Computed values

When CaIn3 (Pm-3m) is calculated with MACE-MPA-0 (machine-learned potential), the longitudinal speed of sound in a polycrystal is 2.997 km/s, the transverse speed of sound in a polycrystal is 1.731 km/s and the elastic Debye temperature is 192.1 K.

We ran PET-MAD-S 1.6 (machine-learned potential) on Cs₂CdGeCl₆ (Fm3̄m, cubic) and found that its longitudinal speed of sound in a polycrystal is 3.767 km/s, its transverse speed of sound in a polycrystal is 2.086 km/s and its elastic Debye temperature is 224.2 K.

We ran DFT-PBEsol on intermetallic LaCu₄In (F4̄3m, cubic) and found that its longitudinal speed of sound in a polycrystal is 4.288 km/s, its transverse speed of sound in a polycrystal is 2.143 km/s and its elastic Debye temperature is 283.0 K.

When L12 Pd3Sn (Pm-3m) is calculated with DFT-PBEsol, the longitudinal speed of sound in a polycrystal is 4.824 km/s, the transverse speed of sound in a polycrystal is 2.416 km/s and the elastic Debye temperature is 322.2 K.

When MgGaAlSeSTe₂ (P1, triclinic) is calculated with DFT-PBEsol, the longitudinal speed of sound in a polycrystal is 3.601 km/s, the transverse speed of sound in a polycrystal is 1.996 km/s and the elastic Debye temperature is 219.4 K.

We ran PET-OMat-S (machine-learned potential) on Ba₃PCl₃ (Pm3̄m, cubic) and found that its longitudinal speed of sound in a polycrystal is 3.969 km/s, its transverse speed of sound in a polycrystal is 2.330 km/s and its elastic Debye temperature is 228.6 K.

When Ga₃AlAs₂Sb₂ (Pmm2, orthorhombic) is calculated with DFT-HSE06, the longitudinal speed of sound in a polycrystal is 4.773 km/s, the transverse speed of sound in a polycrystal is 2.797 km/s and the elastic Debye temperature is 312.1 K.

When the lanthanum lutetium yttrium oxide LaLuY₂O₆ (Pm, monoclinic) is calculated with GAM, the longitudinal speed of sound in a polycrystal is 4.895 km/s, the transverse speed of sound in a polycrystal is 2.051 km/s and the elastic Debye temperature is 282.1 K.

When Ru7Cu (Fm-3m) is calculated with PET-OMat-S (machine-learned potential), the longitudinal speed of sound in a polycrystal is 6.253 km/s, the transverse speed of sound in a polycrystal is 3.471 km/s and the elastic Debye temperature is 481.5 K.

We ran PET-OMat-S (machine-learned potential) on the copper germanide Cu₇Ge (Fm3̄m, cubic) and found that its longitudinal speed of sound in a polycrystal is 4.519 km/s, its transverse speed of sound in a polycrystal is 2.167 km/s and its elastic Debye temperature is 314.4 K.

We ran DFT-PBEsol on intermetallic Ta₄NbW (Amm2, orthorhombic) and found that its longitudinal speed of sound in a polycrystal is 4.369 km/s, its transverse speed of sound in a polycrystal is 2.033 km/s and its elastic Debye temperature is 263.8 K.

When Si3GeS4Se4 (P1) is calculated with DFT-PBEsol, the longitudinal speed of sound in a polycrystal is 3.575 km/s, the transverse speed of sound in a polycrystal is 2.135 km/s and the elastic Debye temperature is 243.7 K.